Calculated properties

I-Cu2S4W | an optimally tuned hybrid (PBE-based, with a spin-orbit correction) | calculated difference between the minimum direct gap and the fundamental gap with the optimally tuned hybrid functional: 0.33 eV
LaLuSeS2 in Cmc21 | an optimally tuned hybrid (PBE-based, with a spin-orbit correction) | calculated difference between the minimum direct gap and the fundamental gap with the optimally tuned hybrid functional: 0.55 eV
In2MgS4 in I-4, No. 82 | an optimally tuned hybrid (PBE-based, with a spin-orbit correction) | calculated difference between the minimum direct gap and the fundamental gap with the optimally tuned hybrid functional: 0.00 eV
Cs2F6Zr in P63mc, No. 186 | an optimally tuned hybrid (PBE-based, with a spin-orbit correction) | calculated difference between the minimum direct gap and the fundamental gap with the optimally tuned hybrid functional: 0.00 eV
Sr2Ti3O8 in C2/m | an optimally tuned hybrid (PBE-based, with a spin-orbit correction) | calculated difference between the minimum direct gap and the fundamental gap with the optimally tuned hybrid functional: 0.16 eV
orthorhombic H2KO4P | an optimally tuned hybrid (PBE-based) | calculated difference between the minimum direct gap and the fundamental gap with the optimally tuned hybrid functional: 0.02 eV | tuned short-range Fock exchange fraction α: 39.7 % | Wannier spread Ω of the orbital used for tuning: 3.44 Å²
B2Li2O5Zn in P21, No. 4 | an optimally tuned hybrid (PBE-based, with a spin-orbit correction) | calculated difference between the minimum direct gap and the fundamental gap with the optimally tuned hybrid functional: 0.05 eV
CaH4N2 in I41/amd, No. 141 | an optimally tuned hybrid (PBE-based) | calculated difference between the minimum direct gap and the fundamental gap with the optimally tuned hybrid functional: 0.18 eV | tuned short-range Fock exchange fraction α: 36.9 % | Wannier spread Ω of the orbital used for tuning: 1.40 Å²
BaPo in Fm-3m | an optimally tuned hybrid (PBE-based, with a spin-orbit correction) | calculated difference between the minimum direct gap and the fundamental gap with the optimally tuned hybrid functional: 0.59 eV
CdIn2Se4 in I-42m, No. 121 | an optimally tuned hybrid (PBE-based, with a spin-orbit correction) | calculated difference between the minimum direct gap and the fundamental gap with the optimally tuned hybrid functional: 0.00 eV
BaAlH5 in Pna21 | an optimally tuned hybrid (PBE-based, with a spin-orbit correction) | calculated difference between the minimum direct gap and the fundamental gap with the optimally tuned hybrid functional: 0.15 eV
CsCdBr3 in P63/mmc | an optimally tuned hybrid (PBE-based, with a spin-orbit correction) | calculated difference between the minimum direct gap and the fundamental gap with the optimally tuned hybrid functional: 0.00 eV